CoFe8Ga7Te8O48 (No. 149)
functional: DFT-HSE06
maximum atomic magnetic moment μ_max: 4.14 Bohr magnetons
net magnetization: 0.00 T
E(lowest non-FM order) − E(FM): -18 meV per magnetic atom